Simulation summary

At the optB88-vdW level, the neutral Sn self-interstitial in La$_{3}$Zn$_{2}$Sn$_{2}$ (space group #71) (35-site supercell) (remark: doubtful: a label or description may not fit the structure that was computed) shows a N(E) within ~0.4 eV of E$_{F}$ of 0.758 states/eV per atom.

At the DFT (PBEsol) level, Ca$_{2}$AuO$_{2}$Br (11$\bar{2}$0) (space group #166) (3.8 Å thin film) shows a computed smallest valence-to-conduction band gap at the same k-point of 2.513 eV.

According to DFT-LDA, NaZn2GaO4 (space group I-42m) has a computed band gap of 1.58 eV.

According to HISS+SOC, HfTiZr2O2 (space group Pm) has a V/N of 14.7 Å³/atom.